## GaN: GaN with 1 C, 1 Ga and 1 O added, and 2 N removed, in charge state +1, structure 40de58
PBEsol results
total energy change from the initial state: 0.38 eV